Calculated properties

Formula  Space group  Case  lab value  Functional  Remark  Result
chalcopyrite CdGeAs2  -  -  band gap 0.53 eV  revM11  -  calculated energy band gap 4.01 eV
β-BeO  -  -  -  hybrid DFT (HSE06)  -  median of the energy distribution of optical transitions 16.30 eV
La3AlC  Pm-3m  -  -  DFT (r2SCAN)  -  unit cell dimension a 5.216 Å; ρ 5.332 g/cc; mean nearest-neighbour (NN) spacing 2.824 Å; average bond length from La to its 2 closest atoms 2.608 Å
Zr4GaC2S  No. 187  -  -  vdW-DF3-opt1  -  mean atomic volume 15.9 Å³/atom
BaAg2SnS2Se2  No. 5  (001) in-plane biaxial strain of +1%  -  DFT-PBEsol  -  mean atomic volume 26.0 Å³/atom
RbLaSnBr6  No. 149  (11-20) in-plane biaxial strain of +2%  -  hybrid DFT (HSE06)  -  calculated energy band gap 4.33 eV
Rb2NaTcO4  No. 82  -  -  DFT (r2SCAN)  -  E_f -1.70 eV/atom
CaMn2As2  No. 164  (0001) in-plane biaxial strain of +1%  -  hybrid DFT (HSE06)  not the ground state  magnetic moment 2.00 μB per atom
Ag2Cu3Al2  No. 12  uniaxial strain ∥ [001]: -1%  -  vdW-DF  -  mean atomic volume 15.4 Å³/atom
Co3Ag2Ni3  No. 156  -  -  EAM (force field)  -  mean atomic volume 12.8 Å³/atom
D022 TaNi3  I4/mmm  -3.6% biaxial strain in the (001) plane, other dimensions held  -  hybrid DFT (HSE06)  -  D(E) averaged from about 0.2 eV below to about 0.2 eV above E_F 0.233 states/eV per atom; average band velocity magnitude at E_F 6.724 10⁵ m/s; energy difference ΔE with respect to the unstrained lattice 59.18 meV atom⁻¹; half-trace of the in-plane stress tensor (compression negative) -24.08 GPa
Ga2Al2B3P7  No. 44  -  -  hybrid DFT (HSE06)  -  E_f -0.36 eV/atom